At the r²SCAN level, ZnGaAl14 in Amm2 shows a unscreened plasma energy of free electrons of 9.74 eV, a least unscreened plasma energy over polarisations of 9.40 eV, a lowest plasmon of 15.70 eV, a plasmonic quality −ε1/ε2 at 633 nm of 2.7, a sunlight absorbed by an opaque piece of 8 % and a daylight through a 10 nm film of 7 %.
At the r²SCAN level, La3Ir2In3 in C2/m shows a unscreened plasma energy of free electrons of 3.09 eV, a least unscreened plasma energy over polarisations of 2.74 eV, a lowest plasmon of 12.05 eV, a plasmonic quality −ε1/ε2 at 633 nm of 0.04, a sunlight absorbed by an opaque piece of 45 % and a daylight through a 10 nm film of 26 %.
According to r²SCAN, GaHfTe in P4/nmm has a unscreened plasma energy of free electrons of 4.66 eV, a least unscreened plasma energy over polarisations of 2.75 eV, a lowest plasmon of 17.54 eV, a sunlight absorbed by an opaque piece of 50 %, a daylight through a 10 nm film of 40 % and a width of hyperbolic range of 0.00 eV.
According to r²SCAN, Mg5ZnIn4 in P4/mmm has a unscreened plasma energy of free electrons of 8.92 eV, a least unscreened plasma energy over polarisations of 7.97 eV, a lowest plasmon of 11.57 eV, a plasmonic quality −ε1/ε2 at 633 nm of 1.1, a sunlight absorbed by an opaque piece of 16 % and a daylight through a 10 nm film of 14 %.
According to r²SCAN, Ta4Cr3 in P6/mmm has a unscreened plasma energy of free electrons of 3.78 eV, a least unscreened plasma energy over polarisations of 3.62 eV, a lowest plasmon of 22.58 eV, a sunlight absorbed by an opaque piece of 37 %, a daylight through a 10 nm film of 12 % and a width of hyperbolic range of 0.00 eV.
According to r²SCAN, MgCu4Ge in F-43m has a unscreened plasma energy of free electrons of 3.83 eV, a lowest plasmon of 14.24 eV, an interband onset of 0.56 eV, a plasmonic quality −ε1/ε2 at 633 nm of 0.81, a sunlight absorbed by an opaque piece of 30 % and a daylight through a 10 nm film of 21 %.
At the r²SCAN level, Ta4NbMn5 in P4/mmm shows a unscreened plasma energy of free electrons of 4.47 eV, a least unscreened plasma energy over polarisations of 4.13 eV, a lowest plasmon of 22.29 eV, a sunlight absorbed by an opaque piece of 43 %, a daylight through a 10 nm film of 10 % and a width of hyperbolic range of 0.00 eV.
According to r²SCAN+rVV10, BaRhIrSb2 in I-4m2 has a unscreened plasma energy of free electrons of 3.88 eV, a least unscreened plasma energy over polarisations of 3.70 eV, a lowest plasmon of 11.81 eV, a sunlight absorbed by an opaque piece of 50 %, a daylight through a 10 nm film of 36 % and a width of hyperbolic range of 0.00 eV.